{"compound": "Ti2AlN", "space_group": "P63/mmc", "system": "Be on Ti's site", "method": "r2SCAN meta-GGA", "Be site moment, m(Be) [μB]": 0, "relaxation volume ΔV_rel [Å³]": -3.6, "minimum Be-N distance [Å]": 1.82}